formula  space group  method  result
KPbO2  P-1, #2  r2SCAN  Pb–O nearest-neighbor distance 2.14 Å; K–O nearest-neighbor distance 2.69 Å
Rb2Ta(IO3)6  R-3, #148  r2SCAN  I–O nearest-neighbor distance 1.81 Å; Ta–O nearest-neighbor distance 1.99 Å; Rb–O nearest-neighbor distance 2.95 Å
ordered Rb0.5Li0.5FeBr4  C2/m, #12  r2SCAN+U+rVV10  Fe–Br nearest-neighbor distance 2.34 Å; Li–Br nearest-neighbor distance 2.66 Å; Rb–Br nearest-neighbor distance 3.43 Å
W2Ir5Pt  Amm2, #38  r2SCAN  minimum Ir–Ir interatomic distance 2.71 Å; W–Ir nearest-neighbor distance 2.71 Å; W–Pt nearest-neighbor distance 2.73 Å
Ca8Rh2Au  Cm, #8  r2SCAN  Ca–Rh nearest-neighbor distance 2.86 Å; Ca–Au nearest-neighbor distance 3.08 Å
Sr2MgPt4Ga3  P-4m2, #115  r2SCAN  Pt–Ga nearest-neighbor distance 2.54 Å; Mg–Pt nearest-neighbor distance 2.63 Å; Sr–Pt nearest-neighbor distance 3.25 Å
Rb3BiPu3Se8  C2/m, #12  r2SCAN+rVV10  Pu–Se nearest-neighbor distance 2.87 Å; Bi–Se nearest-neighbor distance 2.94 Å; Rb–Se nearest-neighbor distance 3.39 Å
YHf2Pd9  P4/mmm  r2SCAN  Hf–Pd nearest-neighbor distance 2.77 Å; minimum Pd–Pd interatomic distance 2.80 Å; Y–Pd nearest-neighbor distance 2.84 Å
Cs2PuTa3O12  R-3m, #166  r2SCAN  Ta–O nearest-neighbor distance 1.96 Å; Pu–O nearest-neighbor distance 2.00 Å; Cs–O nearest-neighbor distance 3.24 Å
NaCeP2S6  P-1  r2SCAN  P–S nearest-neighbor distance 2.01 Å; Na–S nearest-neighbor distance 2.86 Å; Ce–S nearest-neighbor distance 2.91 Å
Ba2SrGa2As4  C2/m, #12  r2SCAN+rVV10  Ga–As nearest-neighbor distance 2.41 Å; Sr–As nearest-neighbor distance 3.09 Å; Ba–As nearest-neighbor distance 3.28 Å
K4Y3PuSe8  R-3m  r2SCAN+rVV10  Y–Se nearest-neighbor distance 2.88 Å; Pu–Se nearest-neighbor distance 2.93 Å; K–Se nearest-neighbor distance 3.25 Å
Cu2(OH)3Cl  Pnma, #62  r2SCAN  O–H nearest-neighbor distance 0.97 Å; Cu–O nearest-neighbor distance 1.93 Å; H–Cl nearest-neighbor distance 2.08 Å
HgNpGe2O8  C2/m, #12  r2SCAN  Ge–O nearest-neighbor distance 1.72 Å; Hg–O nearest-neighbor distance 1.99 Å; Np–O nearest-neighbor distance 2.02 Å
CaLa5Se6  C2/m, #12  r2SCAN+rVV10  Ca–Se nearest-neighbor distance 2.95 Å; La–Se nearest-neighbor distance 3.02 Å
TaCrAl  Amm2, #38  r2SCAN  minimum Cr–Cr interatomic distance 2.34 Å; Cr–Al nearest-neighbor distance 2.43 Å; Ta–Cr nearest-neighbor distance 2.84 Å; Ta–Al nearest-neighbor distance 2.87 Å
OsOCl4  P21/c  r2SCAN+rVV10  Os–O nearest-neighbor distance 1.65 Å; Os–Cl nearest-neighbor distance 2.25 Å
PbAlCl5  C2/c  r2SCAN+rVV10  Al–Cl nearest-neighbor distance 2.15 Å; Pb–Cl nearest-neighbor distance 2.75 Å
U2PtAl3  P6_3/mmc, #194  r2SCAN  minimum U–U interatomic distance 2.58 Å; Pt–Al nearest-neighbor distance 2.61 Å
Fr2LiBr3  Cmcm  r2SCAN+rVV10  Li–Br nearest-neighbor distance 2.52 Å; Fr–Br nearest-neighbor distance 3.67 Å
C10H12N2O5S  P2_1, #4  r2SCAN+rVV10  H–N nearest-neighbor distance 1.01 Å; H–O nearest-neighbor distance 1.02 Å; C–H nearest-neighbor distance 1.08 Å; C–O nearest-neighbor distance 1.22 Å; minimum C–C interatomic distance 1.39 Å; O–S nearest-neighbor distance 1.44 Å
ZrTiSb  I4/mmm  r2SCAN  minimum Ti–Ti interatomic distance 2.83 Å; Ti–Sb nearest-neighbor distance 2.85 Å; Zr–Sb nearest-neighbor distance 2.92 Å
MnSi4P4  P1, #1  r2SCAN  Si–P nearest-neighbor distance 2.22 Å; Mn–P nearest-neighbor distance 2.31 Å
Cs2PbCdF6  Fm-3m, #225  r2SCAN  Cd–F nearest-neighbor distance 2.23 Å; Pb–F nearest-neighbor distance 2.42 Å; Cs–F nearest-neighbor distance 3.29 Å